formula & symmetry & case & functional & remark & result \\
\hline
GaAs & F-43m & S on As's site at the Ga core of the perfect 60° dislocation, Burgers vector 1/2⟨110⟩, line along ⟨110⟩, glide plane (111), core structure: glide set, with a 5/7 ring and a single period, one defect per 16.0 Å of line & HSE06 on r²SCAN geometries & the same calculation in r2SCAN missed its lab check in Si; includes the potential of a charged line, which depends on the cell & binding energy to the dislocation in charge state +1 (positive = attractive) 0.38 eV \\
Si & No. 227 & Bi substituting for Si at the 30° Shockley partial, Burgers vector 1/6⟨112⟩, line along ⟨110⟩, glide plane (111), core structure: glide set, with its core atoms paired along the line, one defect per 15.4 Å of line & dielectric-dependent r²SCAN hybrid on r²SCAN geometries & the same calculation in r2SCAN missed its lab check & binding energy to the dislocation in charge state +1 (positive = attractive) 0.33 eV \\
Mo & No. 229 & substitutional Nb on the Mo site at the 1/2⟨111⟩ 71° mixed dislocation, slip vector 1/2⟨111⟩ on (110), line sense along ⟨111⟩, one defect per 8.1 Å of dislocation length & PBEsol & the same calculation in r2SCAN missed its lab check in other metals & Eb to the dislocation, positive if attractive 0.23 eV \\
SiC & No. 216 & Si-site P at a perfect (undissociated) screw dislocation, Burgers vector 1/2⟨110⟩, line along ⟨110⟩, core structure: glide set, reconstructed with a double period, one defect per 12.3 Å of line & HSE06 on r²SCAN geometries & the same calculation in r2SCAN missed its lab check in Si & binding energy to the dislocation in charge state +1 (positive = attractive) 0.49 eV \\
GaN & P63mc & H on N's site at the threading mixed (a+c) dislocation, Burgers vector 1/3⟨11-23⟩, line along [0001], glide plane (1-100), lowest core structure found, one defect per 10.4 Å of line & r2SCAN & this method missed its lab check in Si; may not be converged with the cell's size & binding energy to the dislocation in charge state +2 (positive = attractive) 3.03 eV; binding energy to the dislocation in charge state +1 (positive = attractive) 3.47 eV; binding energy to the dislocation in charge state 0 (positive = attractive) 3.77 eV \\
Ge & No. 227 & Al substituting for Ge at the 90° Shockley partial, Burgers vector 1/6⟨112⟩, line along ⟨110⟩, glide plane (111), core structure: glide set, with the double-period reconstruction, one defect per 16.1 Å of line & HSE06 on r²SCAN geometries & the same calculation in r2SCAN missed its lab check in Si; an electronic state is unsure & defect–dislocation interaction energy, attraction counted as positive, Fermi energy 0.04 eV above the valence band edge 0.34 eV; defect–dislocation interaction energy, attraction counted as positive, Fermi energy 0.61 eV above the valence band edge 0.34 eV \\
Ir & No. 225 & He interstitial at the (1/2)⟨110⟩ dislocation of 60° character, slip vector 1/2⟨110⟩ on (111), line sense along ⟨110⟩, one defect per 8.1 Å of dislocation length & r²SCAN on PBEsol geometries & this method missed its lab check in other metals & Eb to the dislocation, positive if attractive 3.07 eV \\
W & No. 229 & W-site Ta impurity at the screw dislocation (b = 1/2⟨111⟩), slip vector 1/2⟨111⟩, line sense along ⟨111⟩, one defect per 8.2 Å of dislocation length & RPBE on PBEsol geometries & the same calculation in r2SCAN missed its lab check; only the best place tried, as it's hardly bound or is repelled & Eb to the dislocation, positive if attractive 0.00 eV \\
Cu & No. 225 & Au_Cu at the 60° 1/2⟨110⟩ dislocation, slip vector 1/2⟨110⟩ on (111), line sense along ⟨110⟩, one defect per 7.6 Å of dislocation length & RPBE on PBEsol geometries & the same calculation in r2SCAN missed its lab check & Eb to the dislocation, positive if attractive 0.21 eV \\
Ru & No. 194 & Pt_Ru at the prismatic ⟨a⟩ edge dislocation, Burgers vector b = 1/3⟨11-20⟩, dislocation line ∥ [0001], glide plane (1-100), defect spacing along the line 8.5 Å & PBEsol & the same calculation in r2SCAN missed its lab check in other metals & Eb to the dislocation, positive if attractive 0.51 eV \\
Ti & No. 194 & Co_Ti at the prismatic ⟨a⟩ edge dislocation, Burgers vector b = 1/3⟨11-20⟩, dislocation line ∥ [0001], glide plane (1-100), defect spacing along the line 9.2 Å & PBEsol & the same calculation in r2SCAN missed its lab check in other metals & Eb to the dislocation, positive if attractive 1.12 eV \\
Co & No. 194 & S interstitial at the 1/3⟨11-20⟩(0001) edge dislocation, 1/3⟨11-20⟩(0001) slip system, line direction ξ = ⟨1-100⟩, 1 defect per 8.7 Å of line length & r²SCAN on RPBE geometries & this method missed its lab check in other metals; relaxed with another moment than this method's; this method wrongly puts fcc cobalt below hcp & Eb to the dislocation, positive if attractive 1.26 eV \\